Calculated properties

InBa<sub>4</sub>O (space group I4<sub>1</sub>/a, #88) was studied in DFT (PBEsol), where its lowest optical phonon frequency at Γ (imaginary shown as negative) equals 15.51 1/cm. Within HSE12, NbScGe (space group I4/mmm, #139) is found to have a near-Fermi-level density of states (DOS, window half-width ≈ 0.2 eV) of 0.611 states/eV per atom.